Computed values

Q: What does r2SCAN give for TaNb2VN (space group P4/mmm)?
A: The colour CIELAB (L*) is 80, the colour CIELAB (a*) is 0.00, the colour CIELAB (b*) is 6 and the colour CIELAB (C*) is 6.